Simulation summary

When Ga3Zn2Mg3 in Pmmm is calculated with r2SCAN, the ΔEf is -0.1 eV/atom.
When W4Hf9As in P63/mmc is calculated with r2SCAN, the ΔEf is -0.3 eV/atom.
When Ag3SbTe4 in I-42m is calculated with r2SCAN+rVV10, the ΔEf is 0.0 eV/atom.
We ran r2SCAN on Bi2Ba5O2 in C2/m and found that its ΔEf is -1.7 eV/atom.
When In2Sc4O9 in P-3c1 is calculated with r2SCAN, the ΔEf is -3.1 eV/atom.
When MnCdBi2O6 in C2/c is calculated with r2SCAN+U, the ΔEf is -1.5 eV/atom.
When Bi4AlIn3 in P-43m is calculated with r2SCAN, the ΔEf is -0.1 eV/atom.
When AgSrGe in P-6m2 is calculated with r2SCAN, the ΔEf is -0.5 eV/atom.
When Zn3Mg2Sr in Cmmm is calculated with r2SCAN, the ΔEf is -0.2 eV/atom.
We ran r2SCAN+D4 on ZrSiTe (zirconium silicon telluride) in P4/nmm and found that its ΔEf is -0.9 eV/atom.
We ran r2SCAN on RbPd4S2 in Cmmm and found that its ΔEf is -0.5 eV/atom.
We ran r2SCAN+rVV10 on NaPH2 (sodium dihydrogen phosphide) in C2/c and found that its ΔEf is -0.3 eV/atom.
We ran r2SCAN on AlB2-type HfB2 in P6/mmm and found that its ΔEf is -1.1 eV/atom. When it is measured, the formation enthalpy is -336.6 kJ/mol (hexagonal, 298 K).
When Pd2As in Cmc21 is calculated with r2SCAN, the ΔEf is -0.4 eV/atom.
When AgPtPd2 in R-3m is calculated with rev-vdW-DF2, the ΔEf is 0.0 eV/atom.
We ran r2SCAN on CdAg2SiTe4 in I-4 and found that its ΔEf is -0.2 eV/atom.
We ran r2SCAN on Th4B2C4O in C2/m and found that its ΔEf is -1.0 eV/atom.
When 1:2 ordered perovskite barium cobalt niobate is calculated with r2SCAN, the ΔEf is -3.0 eV/atom.
We ran r2SCAN+U on ZrNiLa2O6 in P21/c and found that its ΔEf is -3.3 eV/atom.
When In2Ga in I4/mcm is calculated with r2SCAN+rVV10, the ΔEf is 0.0 eV/atom.
We ran r2SCAN+rVV10 on Ag3SbTe3 in R-3 and found that its ΔEf is -0.1 eV/atom.
We ran r2SCAN+rVV10 on SnInSb in P3m1 and found that its ΔEf is -0.1 eV/atom.
We ran r2SCAN on Sr2Nb5O9 in P4/mmm and found that its ΔEf is -2.8 eV/atom.
We ran optB86b-vdW on As3Se2 in R-3m and found that its ΔEf is 0.0 eV/atom.
When Sn5Sc2 in Pmmn is calculated with r2SCAN, the ΔEf is -0.4 eV/atom.
We ran r2SCAN on GaBa2Ge in Amm2 and found that its ΔEf is -0.6 eV/atom.
We ran r2SCAN+rVV10 on CeBa3Se7 in Imm2 and found that its ΔEf is -1.9 eV/atom.
When HgEr4S2 in Cmcm is calculated with r2SCAN, the ΔEf is -1.5 eV/atom.
We ran r2SCAN on Cd3Ni2Dy2 in Cmmm and found that its ΔEf is -0.4 eV/atom.
When Rh2O3(II)-type indium(III) oxide is calculated with HSE06, the ΔEf is -1.6 eV/atom. Experimentally, In2O3 (Ia-3) has a formation enthalpy of -930.9 kJ/mol (298 K).
When BaSrMgP2 in Cmc21 is calculated with r2SCAN+rVV10, the ΔEf is -1.2 eV/atom.
When Zn6VO16P3 in P1 is calculated with r2SCAN, the ΔEf is -2.1 eV/atom.